r²SCAN predicts that a (110)-oriented ordered Mg0.75Zn0.25S surface in Pmn21, No. 31 has a surface formation energy of 0.59 J/m^2.